Calculated properties

HSE06 hybrid DFT predicts that a carbon–silicon divacancy (V(C)–V(Si)) in 3C-SiC (F-43m, No. 216) (3C polytype, charge -1, spin 1/2, about Cs symmetry, nucleus: C with 4 Si at 1.88 to 1.91 Å, 2.94 Å from the atom with the most spin) has a principal ¹³C hyperfine coupling constant of smallest magnitude of 11.9 MHz, a principal ¹³C hyperfine coupling constant of intermediate magnitude of 12.2 MHz, an A(¹³C) principal value (largest in magnitude) of 22.1 MHz and a part of the ¹³C hyperfine constant a_iso due to core-electron spin polarization of -3.21 MHz.